With HSE06//r²SCAN+rVV10, we obtain for bare Si0.5Ge0.5(100), with buckled dimers (p(2×2)) (1.23 nm² cell) (remark: one random arrangement of the alloy) a valence band edge of the top half of the slab, referenced to the vacuum level of -5.42 eV and a CBM of the slab's upper half vs. vacuum of -4.61 eV.
With DFT (r2SCAN), we obtain for N on O's site in amorphous InGaZnO4 of low density (5.53 g/cm³) (at an O site originally bonded to Ga at 1.86 Å, Zn at 1.96 Å, In at 2.11 Å) (remark: a learned potential made the glass; not checked against measurements, and a related check on crystals missed; one site in one model) a (+1/-1) transition level above the valence band of 0.82 eV.
With rev-vdW-DF2, we obtain for the H-transfer step from adsorbed CH₂CH to the Mo(321) surface, CH₂CH* → C₂H₂* + H* a d_TS(C-H), breaking bond of 1.39 angstrom, a modulus of the imaginary harmonic frequency of the transition structure on a rigid slab of 505 cm⁻¹, a net QTAIM charge on the adsorbate in the transition state of -1.15 e and a ΔE_ZPE‡ for the forward reaction of -0.08 eV.
Calculations on yttrium cobalt carbide (YCoC₂) (space group Amm2) (r2SCAN-relaxed structure, a < b < c) with r²SCAN + Boltzmann transport with a constant mean free path (remark: not checked against measurements) yield a transverse Lorentz-force magnetoresistance Δρ/ρ (mean over three axes, B × MFP = 100 T nm) of 1.2 %, a transverse Lorentz-force magnetoresistance Δρ/ρ (mean over three axes, B × MFP = 1000 T nm) of 35 %, a longitudinal orbital magnetoresistance Δρ/ρ at Bℓ = 100 T nm, averaged over three axes of 0.51 % and a longitudinal orbital magnetoresistance Δρ/ρ at Bℓ = 1000 T nm, averaged over three axes of 12 %.
Calculations on adsorbed CO on Co/Si-terminated CoSi₂(110) with rev-vdW-DF2 yield a vibrational zero-point energy change accompanying adsorption of 0.08 eV, a net Bader charge of the adsorbate of -0.22 e, a work function shift on adsorption at 1 adsorbate per 1.21 nm² of 0.16 eV and a highest-frequency harmonic mode of the adsorbate of 1991 cm⁻¹.
Calculations on the reaction RuCp(CO)* → Ru(Cp)* + CO* on Ru(10-15) with harmonic transition-state theory on RPBE//rev-vdW-DF2 yield a 200 °C forward rate constant, log10(k/s⁻¹) of 10.5, a 300 °C forward rate constant, log10(k/s⁻¹) of 11.0, a 400 °C forward rate constant, log10(k/s⁻¹) of 11.3 and a log10 of the reverse reaction rate per site in s⁻¹ at unit coverages and 300 °C of 11.8.
Calculations on the reaction Si2H6(g) → SiH3* + SiH3* (dissociative adsorption) at the two atoms of one dimer (bare Si and bare Si) on Br/Si(001)-(2×1), Br-covered everywhere but the reaction site (periodic surface cell, 2.36 nm²) with r²SCAN+rVV10 (remark: this method missed its lab check on barriers) yield an activation energy from the adsorbed state of 0.72 eV, a transition-state energy relative to the separated reactants of 0.12 eV, a reverse reaction barrier of 2.64 eV and an energetic span of the reaction path (largest rise from any state to a later one) of 0.72 eV.
With B3LYP-D4/C-PCM with no outer waters, we obtain for aqueous [GeCl3(OH)2]⁻ (trigonal bipyramidal, singlet) a shortest Ge–Cl bond length of 2.209 angstrom, a longest Ge–Cl bond distance of 2.445 angstrom and a Ge–O(hydroxide) bond distance of 1.800 angstrom.
With ωB97X-D3(BJ), we obtain for gaseous IrH(C2H4)(acac)(OH) (acac: acetylacetonate) a dipole moment μ of 4.07 D.
Calculations on the reaction Hf(NMe2)4 → C8H23HfN4* + H* (by C-H scission; Hf(NMe2)4 = tetrakis(dimethylamido)hafnium) at a full inhibitor layer of acetic acid (bound by AcOH → C2H3O2* + ½ H2; 6.7 per nm²), less one molecule per cell, on clean (111) facet of Cu (simulation cell cross-section 1.48 nm²) with rev-vdW-DF2//r²SCAN+rVV10 (remark: not checked against measurements) yield a transition-state energy relative to the separated reactants of 0.53 eV and an activation barrier from the adsorbed state of 1.13 eV.
With DFT (PBEsol), we obtain for Y2CuGe6 (space group Amm2) (r2SCAN structure, axes b < a < c) an a-axis ρ₀λ figure of merit in the constant-mean-free-path approximation of 21.2 ×10⁻¹⁶ Ω m², a ρ₀λ product along b (constant mean free path approximation) of 20.3 ×10⁻¹⁶ Ω m², a ρλ along the c axis at constant λ of 36.4 ×10⁻¹⁶ Ω m² and a constant-mean-free-path ρλ (harmonic mean over the three principal axes) of 24.2 ×10⁻¹⁶ Ω m².
Calculations on an In atom (with a share of the trapped electrons; neighbours O at 2.18, 2.22, 2.28 and 2.28 Å; nearest metal Zn at 2.94 Å; 2.71 Å from the defect) at interstitial H (charge -1; as a hydroxyl; nearest metals Zn at 2.4 Å, Zn at 2.4 Å, Zn at 2.6 Å, Zn at 2.7 Å and In at 2.7 Å) in amorphous 1:3:6 indium-gallium-zinc oxide with DFT (r2SCAN) (remark: not checked against measurements; a learned potential made the glass; it may ionize in a larger cell; metals trap two of the electrons, and in HSE06 such forms are almost never as stable as charge +1; without the cell's charged background, about 0.2 eV higher per unit of positive charge; with the core hole its sign may differ) yield an initial-state indium 1s core-electron binding energy minus its mean value in the film without defects of 0.40 eV and an initial-state In 1s core-level binding energy shift relative to the same atom in the defect-free structure of 0.12 eV.
Calculations on an O atom (neighbours Ga at 1.90 Å (which has 3 O), In at 2.21 Å (5 O), In at 2.35 Å (6 O), In at 2.41 Å (6 O); 2.64 Å from the defect) at interstitial H (charge -1; as H on metal; nearest metals Ga at 1.6 Å, Ga at 2.1 Å, Zn at 2.9 Å, Ga at 3.2 Å and Ga at 3.2 Å) in amorphous 2:1:2 indium-gallium-zinc oxide with r²SCAN ΔSCF (remark: not checked against measurements; a learned potential made the glass; usually not the lowest form at this charge; without the cell's charged background, about 0.2 eV higher per unit of positive charge) yield an O 1s core-level binding energy shift relative to the O average in the defect-free film of -0.14 eV.
Calculations on H loss from CH₃CCH* to give CH₂CCH* and H* on the N-terminated (101̄1) facet of epsilon-TaN with r²SCAN+rVV10//rev-vdW-DF2 (remark: not checked against measurements) yield a reaction energy with each species adsorbed separately of -0.88 eV.
With r²SCAN with a full core hole, we obtain for an O atom (neighbours Ga at 1.82 Å (which has 5 O), In at 2.06 Å (7 O), In at 2.10 Å (6 O)) in amorphous In-Ga oxide (In:Ga = 3:1) (defect-free, quenched sample 2, 1 eV broadening, energy scale calibrated to ZnO's measured peak) (remark: not checked against measurements; a learned potential made the glass) an O K-edge absorption intensity at the top of peak 1 of 3 (as a cross section) of 0.72 Mb, an O K-edge absorption cross section at the 2nd of 3 peaks of 0.87 Mb and a σ_abs at the 3rd of 3 O K-edge peaks of 0.54 Mb.
Calculations on the gas-phase reaction MoO2I2 + H2 → MoO2HI + HI with ωB97M-V//PBE0-D3(BJ) (remark: not checked against measurements) yield a reaction enthalpy at 298 K of 115.3 kJ mol⁻¹, a Gibbs free energy of reaction at 298 K and 1 bar of 105 kJ mol⁻¹, a Gibbs free energy of reaction at 500 K and 1 bar of 97 kJ mol⁻¹ and a Gibbs free energy of reaction at 700 K and 1 bar of 90 kJ mol⁻¹.